crystal	space group	system	functional	result	expt.
monoclinic H3O2Fe2As4F25	Pm, No. 6	-	r²SCAN+U+rVV10	volume per atom 12.6 Å³/atom	-
tetragonal MoGe	P4/nmm, No. 129	no spin	r²SCAN+rVV10	volumetric mass density 9.33 g cm⁻³; cohesive energy 5.15 eV/atom; D(EF) 0.237 per eV per atom	-
Co3ZnGa3	P21/m	-	r²SCAN	magnetization M 0.00 μ_B/atom	-
monoclinic Ni3W	Cm, No. 8	-	r²SCAN	E_form -0.05 eV/atom	-
orthorhombic vanadium pentoxide (V2O5)	Pnma, No. 62	-	r²SCAN+U+rVV10	volumetric mass density 3.48 g cm⁻³; energy relative to competing phases 18 meV/atom	V2O5 (Pmmn): density = 3.357 g/cm³
rhombohedral Nb3SbS6	R-3m, No. 166	-	r²SCAN+rVV10	E_form -1.01 eV/atom	-
tetragonal Cu3O4	I41/amd, No. 141	-	r²SCAN+U	magnetization M 0.43 μ_B/atom	-
trigonal Mo4Cr2O9	P-3c1, No. 165	-	r²SCAN+U	E_form -2.07 eV/atom	-
trigonal CuTa4C	P-3m1, No. 164	-	r²SCAN	volume per atom 15.4 Å³/atom	-
hexagonal aluminum monoselenide (AlSe)	P63/mmc, No. 194	-	r²SCAN+rVV10	volume per atom 25.0 Å³/atom	-
orthorhombic PrCs3N2	Ibam, No. 72	-	r²SCAN	E_form -0.13 eV/atom	-
trigonal GaRh2B	P-3m1, No. 164	-	r²SCAN	rigidity modulus 24.1 GPa; Young's modulus E 69.3 GPa	-
Ca3TiO5	P1	-	r²SCAN	E_form -3.21 eV/atom	-
trigonal HfPtTeSe6	P3m1, No. 156	-	r²SCAN+rVV10	volumetric mass density 7.28 g cm⁻³; energy relative to competing phases 26 meV/atom; cohesive energy 4.15 eV/atom	-
chalcopyrite SnBeN2	-	-	r²SCAN+rVV10	computed Eg^dir 1.70 eV	-
orthorhombic PtBaAs2O5	Pnma, No. 62	-	r²SCAN	volume per atom 18.1 Å³/atom	-